Calculated properties

With MACE-MPA-0 (machine-learned potential), we obtain for a CuZn(112̄0) slab (space group R3̄m) (6.5 Å thick) a surface energy of 1.13 J/m².
Calculations on a Ti₅Te₄(001) slab (space group I4/m) (5.6 Å thick) with PBE yield a surface energy of 0.98 J/m².
With PET-OMat-S (machine-learned potential), we obtain for a CoFe(112̄0) slab (space group R3̄m) (5.1 Å thick) a surface energy of 2.41 J/m².
With PET-MAD-S 1.6 (machine-learned potential), we obtain for an InAlPSb(112̄0) slab (space group P3m1) (6.4 Å thick) a surface energy of 0.45 J/m².
With rigid-ion Morse (force field), we obtain for a perovskite gadolinium scandate(001) slab (5.4 Å thick) a surface energy of 1.41 J/m².
Calculations on a ZrTiN₂(112̄0) slab (space group P6̄m2) (4.6 Å thick) with PET-OMat-S (machine-learned potential) yield a surface energy of 2.10 J/m².
Calculations on the (11-20) surface of TiSiC2 (space group P63mc) (4.8 Å film) with PBE (remark: doubtful: it includes the strain energy of another functional's geometry) yield a surface energy of 2.02 J/m².
In the lab, Ag (Fm-3m) shows a mean surface energy of 1.14 J/m² (crystal-vapour). Calculations on a 4H-silver(0001) slab (space group P6₃/mmc) (4.7 Å thick) with MEAM (force field) yield a surface energy of 0.82 J/m².
With MS2, we obtain for a rock salt tin(II) telluride(110) slab (space group Fm3̄m) (9.1 Å thick) a surface energy of 0.30 J/m².
Calculations on a RuNiSi₂(001) slab (space group P2₁) (9.1 Å thick) with MACE-MPA-0 (machine-learned potential) yield a surface energy of 1.61 J/m².
With PBEsol, we obtain for a PtNiGeSi(010) slab (space group Pmc2₁) (11.8 Å thick) a surface energy of 1.98 J/m².
Calculations on a NaSnN(112̄0) slab (space group P6₃mc) (6.6 Å thick) with PET-MAD-S 1.6+D3(BJ) (machine-learned potential) yield a surface energy of 0.98 J/m².